Calculations on low-density a-InGaZnO₄ (4.75 g/cm³) with interstitial H (mean over samples) with HISS (remark: a learned potential made the glass; the activation energy is too high, to judge by measurements) yield a long-range migration barrier from the lowest-energy site, charge state +1 of 1.71 eV.